DFT results

The initial uptake of bis(cyclopentadienyl)dimethylhafnium after the inhibitor 3-hexyne (100 Pa; a layer with a one-molecule gap in each cell wherever it stays) on clean W(110) vs. a-Si3N4 bearing 4.3 NH2/nm² and 4.3 NH/nm² (precursor partial pressure 10 Pa) was studied in transition-state theory on r2SCAN+rVV10 (no better than guessing on published processes) (remark: this method missed its lab check on sticking probabilities; first steps on ideal surfaces, not a film's selectivity; one patch of a glass that a learned potential made; the slab has a lower form; this approach missed its lab check on selectivity; uptake on W(110) is rough), where its decadic logarithm of the uptake rate ratio r(W(110))/r(Si3N4) at 150 °C equals -20.0 and its decadic logarithm of the uptake rate ratio r(W(110))/r(Si3N4) at 250 °C equals -16.4.